[DFT-HSE06] monoclinic Li3LuCl6 in C2: computed energy band gap = 6.8 eV
[DFT-r2SCAN] Ca2ZnAsN in P21/m, (001) surface: surface energy = 0.8 J/m2
[r2SCAN+rVV10] triclinic GeSiTe3 in P-1, neutral point defect Vac_Ge, Ge-rich: defect formation energy = 1.5 eV
[r2SCAN+rVV10] tetragonal MgCd3Te4 in I-42m: shear modulus G = 13 GPa, Young's modulus = 36 GPa